DFT results

Compound, Symmetry, Method, Remark, Magnetic moment [Bohr magnetons per atom]
Cs2NiSb2, I4/m, r²SCAN, the magnetic order is undecided, 0.1
Li3AgF6, R-3, r²SCAN, -, 0.0